{"formula": "amorphous phase of InGaZnO4 (270 K/ps quench)", "case": "Ga atom (bonded to 4 O; 3.06 Å from the defect) at an O vacancy (charge +2; the missing O was bonded to 1 Ga and 2 Zn; nearest metals Ga at 2.0 Å, Ga at 3.0 Å, Zn at 3.0 Å, Zn at 3.0 Å and Ga at 3.1 Å)", "xc": "DFT-r2SCAN", "remark": "not checked against measurements; a learned potential made the glass; includes a lasting rearrangement of the glass; without the cell's charged background, about 0.2 eV higher per unit of positive charge; with the core hole its sign may differ", "Ga 1s BE shift (initial state only) vs. mean Ga BE of the defect-free film [eV]": 0.73, "initial-state contribution to the Ga 1s binding energy shift, referenced to the same atom with no defect present [eV]": 0.10}
{"formula": "amorphous indium gallium oxide with an atomic In:Ga ratio of 1:5", "case": "Ga atom (bonded to 4 O; 2.80 Å from the defect) at an O vacancy holding two H (charge +2; as one H on metal and a hydroxyl; the missing O was bonded to 3 Ga; nearest metals Ga at 2.0 Å, Ga at 2.2 Å, Ga at 2.6 Å, Ga at 3.2 Å and Ga at 3.4 Å)", "xc": "DFT-r2SCAN", "remark": "not checked against measurements; a learned potential made the glass; without the cell's charged background, about 0.2 eV higher per unit of positive charge; with the core hole its sign may differ", "Ga 1s BE shift (initial state only) vs. mean Ga BE of the defect-free film [eV]": 0.46, "initial-state contribution to the Ga 1s binding energy shift, referenced to the same atom with no defect present [eV]": 0.20}
{"formula": "a-InGaZnO (In:Ga:Zn = 1:3:2)", "case": "Ga atom (bonded to 4 O; 2.93 Å from the defect) at an O vacancy holding one H (charge -1; as H on metal; the missing O was bonded to 2 In and 1 Ga; nearest metals Ga at 1.8 Å, In at 1.8 Å, In at 2.0 Å, Ga at 3.2 Å and Ga at 3.2 Å)", "xc": "DFT-r2SCAN", "remark": "not checked against measurements; a learned potential made the glass; it may ionize in a larger cell; metals trap two of the electrons, and in HSE06 such forms are almost never as stable as charge +1; without the cell's charged background, about 0.2 eV higher per unit of positive charge; with the core hole its sign may differ", "Ga 1s BE shift (initial state only) vs. mean Ga BE of the defect-free film [eV]": -0.50, "initial-state contribution to the Ga 1s binding energy shift, referenced to the same atom with no defect present [eV]": 0.02}
{"formula": "amorphous In-Ga-Zn oxide (In:Ga:Zn = 1:2:1)", "case": "Ga atom (bonded to 4 O; to 5 O without the defect; 2.31 Å from the defect) at an O vacancy holding one H (charge -1; as H on metal; the missing O was bonded to 3 Ga; nearest metals Ga at 1.4 Å, Zn at 2.0 Å, Ga at 2.3 Å, Zn at 3.0 Å and Ga at 3.2 Å)", "xc": "DFT-r2SCAN", "remark": "not checked against measurements; a learned potential made the glass; metals trap two of the electrons, and in HSE06 such forms are almost never as stable as charge +1; without the cell's charged background, about 0.2 eV higher per unit of positive charge; with the core hole its sign may differ", "Ga 1s BE shift (initial state only) vs. mean Ga BE of the defect-free film [eV]": 0.10, "initial-state contribution to the Ga 1s binding energy shift, referenced to the same atom with no defect present [eV]": 0.20}
{"formula": "amorphous In-Ga oxide (In:Ga = 2:1)", "case": "Ga atom (bonded to 4 O; to 5 O without the defect; 2.45 Å from the defect) at interstitial H (charge -1; as H on metal; nearest metals In at 1.9 Å, Ga at 2.4 Å, In at 2.6 Å, Ga at 2.9 Å and In at 3.0 Å)", "xc": "DFT-r2SCAN", "remark": "not checked against measurements; a learned potential made the glass; usually not the lowest form at this charge; without the cell's charged background, about 0.2 eV higher per unit of positive charge; with the core hole its sign may differ", "Ga 1s BE shift (initial state only) vs. mean Ga BE of the defect-free film [eV]": 0.15, "initial-state contribution to the Ga 1s binding energy shift, referenced to the same atom with no defect present [eV]": 0.10}
{"formula": "a-InGaZnO (In:Ga:Zn = 2:1:1)", "case": "Ga atom (with a share of the trapped electrons; neighbours O at 1.83, 1.87 and 1.91 Å; nearest metal Ga at 2.64 Å; 1.58 Å from the defect) at an O vacancy (charge 0; the missing O was bonded to 1 In and 2 Ga; nearest metals Ga at 1.6 Å, Ga at 1.6 Å, In at 2.1 Å, Zn at 3.2 Å and In at 3.2 Å)", "xc": "DFT-r2SCAN", "remark": "not checked against measurements; a learned potential made the glass; with the core hole its sign may differ", "Ga 1s BE shift (initial state only) vs. mean Ga BE of the defect-free film [eV]": 0.32, "initial-state contribution to the Ga 1s binding energy shift, referenced to the same atom with no defect present [eV]": 0.25}
{"formula": "a-InGaZnO (In:Ga:Zn = 3:2:1)", "case": "Ga atom (neighbours O at 1.82, 1.85, 1.87 and 1.88 Å; nearest metal In at 3.04 Å), quenched, defect-free, sample ID 1", "xc": "DFT-r2SCAN", "remark": "not checked against measurements; a learned potential made the glass", "Ga 1s BE shift (initial state only) vs. mean Ga BE of the defect-free film [eV]": -0.03}
{"formula": "a-InGaZnO (In:Ga:Zn = 1:1:2)", "case": "Ga atom (bonded to 4 O; 3.60 Å from the defect) at an O vacancy holding one H (charge +1; as H on metal; the missing O was bonded to 1 In and 3 Zn; nearest metals Zn at 1.8 Å, In at 2.1 Å, Zn at 2.3 Å, Zn at 2.5 Å and Zn at 3.6 Å)", "xc": "DFT-r2SCAN", "remark": "not checked against measurements; a learned potential made the glass; without the cell's charged background, about 0.2 eV higher per unit of positive charge; with the core hole its sign may differ", "Ga 1s BE shift (initial state only) vs. mean Ga BE of the defect-free film [eV]": 0.02, "initial-state contribution to the Ga 1s binding energy shift, referenced to the same atom with no defect present [eV]": 0.23}
{"formula": "amorphous In-Ga-Zn oxide (In:Ga:Zn = 2:1:2)", "case": "Ga atom (bonded to 4 O; 3.69 Å from the defect) at an O vacancy holding two H (charge 0; as two H on metals; the missing O was bonded to 1 In, 1 Ga and 2 Zn; nearest metals Zn at 2.0 Å, Zn at 2.0 Å, Ga at 2.5 Å, In at 2.8 Å and Zn at 3.1 Å)", "xc": "DFT-r2SCAN", "remark": "not checked against measurements; a learned potential made the glass; includes a lasting rearrangement of the glass; with the core hole its sign may differ", "Ga 1s BE shift (initial state only) vs. mean Ga BE of the defect-free film [eV]": 0.00, "initial-state contribution to the Ga 1s binding energy shift, referenced to the same atom with no defect present [eV]": -0.12}
{"formula": "a-InGaZnO (In:Ga:Zn = 1:3:6)", "case": "Ga atom (bonded to 4 O; to 5 O without the defect; 3.23 Å from the defect) at interstitial H (charge +1; as a hydroxyl; nearest metals Zn at 2.4 Å, Zn at 2.5 Å, Zn at 2.6 Å, Zn at 2.8 Å and Zn at 2.9 Å)", "xc": "DFT-r2SCAN", "remark": "not checked against measurements; a learned potential made the glass; includes a lasting rearrangement of the glass; without the cell's charged background, about 0.2 eV higher per unit of positive charge; with the core hole its sign may differ", "Ga 1s BE shift (initial state only) vs. mean Ga BE of the defect-free film [eV]": 0.18, "initial-state contribution to the Ga 1s binding energy shift, referenced to the same atom with no defect present [eV]": -0.06}
{"formula": "amorphous gallium zinc oxide with an atomic Ga:Zn ratio of 5:1", "case": "Ga atom (bonded to 5 O; 3.11 Å from the defect) at an O vacancy holding one H (charge +1; as H on metal; the missing O was bonded to 3 Ga; nearest metals Ga at 2.0 Å, Ga at 2.4 Å, Ga at 2.5 Å, Ga at 3.1 Å and Zn at 3.5 Å)", "xc": "DFT-r2SCAN", "remark": "not checked against measurements; a learned potential made the glass; without the cell's charged background, about 0.2 eV higher per unit of positive charge; with the core hole its sign may differ", "Ga 1s BE shift (initial state only) vs. mean Ga BE of the defect-free film [eV]": 0.14, "initial-state contribution to the Ga 1s binding energy shift, referenced to the same atom with no defect present [eV]": 0.08}
{"formula": "non-crystalline Ga2O3", "case": "Ga atom (bonded to 5 O; 3.38 Å from the defect) at an O vacancy holding two H (charge +2; as one H on metal and a hydroxyl; the missing O was bonded to 3 Ga; nearest metals Ga at 1.8 Å, Ga at 1.9 Å, Ga at 2.2 Å, Ga at 2.8 Å and Ga at 2.9 Å)", "xc": "DFT-r2SCAN", "remark": "not checked against measurements; a learned potential made the glass; without the cell's charged background, about 0.2 eV higher per unit of positive charge; with the core hole its sign may differ", "Ga 1s BE shift (initial state only) vs. mean Ga BE of the defect-free film [eV]": -0.04, "initial-state contribution to the Ga 1s binding energy shift, referenced to the same atom with no defect present [eV]": 0.15}
{"formula": "a-InGaZnO (In:Ga:Zn = 2:1:3)", "case": "Ga atom (bonded to 4 O; 2.54 Å from the defect) at interstitial H (charge -1; as a hydroxyl; nearest metals Zn at 2.4 Å, Ga at 2.5 Å, In at 2.7 Å, In at 2.7 Å and In at 2.7 Å)", "xc": "DFT-r2SCAN", "remark": "not checked against measurements; a learned potential made the glass; metals trap two of the electrons, and in HSE06 such forms are almost never as stable as charge +1; includes a lasting rearrangement of the glass; without the cell's charged background, about 0.2 eV higher per unit of positive charge; with the core hole its sign may differ", "Ga 1s BE shift (initial state only) vs. mean Ga BE of the defect-free film [eV]": -0.20, "initial-state contribution to the Ga 1s binding energy shift, referenced to the same atom with no defect present [eV]": -0.07}
{"formula": "amorphous In-Ga-Zn oxide (In:Ga:Zn = 2:2:1)", "case": "Ga atom (bonded to 4 O; 4.00 Å from the defect) at interstitial H (charge +1; as a hydroxyl; nearest metals Ga at 2.3 Å, Ga at 2.5 Å, Zn at 2.6 Å, In at 2.7 Å and Zn at 3.2 Å)", "xc": "DFT-r2SCAN", "remark": "not checked against measurements; a learned potential made the glass; without the cell's charged background, about 0.2 eV higher per unit of positive charge; with the core hole its sign may differ", "Ga 1s BE shift (initial state only) vs. mean Ga BE of the defect-free film [eV]": 0.14, "initial-state contribution to the Ga 1s binding energy shift, referenced to the same atom with no defect present [eV]": 0.01}
{"formula": "amorphous indium gallium oxide with an atomic In:Ga ratio of 1:2", "case": "Ga atom (bonded to 4 O; 3.20 Å from the defect) at an O vacancy (charge 0; the missing O was bonded to 4 Ga; nearest metals Ga at 1.8 Å, Ga at 2.1 Å, Ga at 2.3 Å, Ga at 2.3 Å and Ga at 3.2 Å)", "xc": "DFT-r2SCAN", "remark": "not checked against measurements; a learned potential made the glass; with the core hole its sign may differ", "Ga 1s BE shift (initial state only) vs. mean Ga BE of the defect-free film [eV]": -0.08, "initial-state contribution to the Ga 1s binding energy shift, referenced to the same atom with no defect present [eV]": -0.11}
{"formula": "amorphous In-Ga-Zn oxide (In:Ga:Zn = 1:4:1)", "case": "Ga atom (bonded to 4 O; 2.81 Å from the defect) at an O vacancy holding two H (charge +2; as one H on metal and a hydroxyl; the missing O was bonded to 3 Ga; nearest metals Ga at 1.8 Å, Ga at 2.4 Å, Ga at 2.8 Å, Ga at 2.9 Å and Ga at 3.1 Å)", "xc": "DFT-r2SCAN", "remark": "not checked against measurements; a learned potential made the glass; without the cell's charged background, about 0.2 eV higher per unit of positive charge; with the core hole its sign may differ", "Ga 1s BE shift (initial state only) vs. mean Ga BE of the defect-free film [eV]": 0.51, "initial-state contribution to the Ga 1s binding energy shift, referenced to the same atom with no defect present [eV]": 0.36}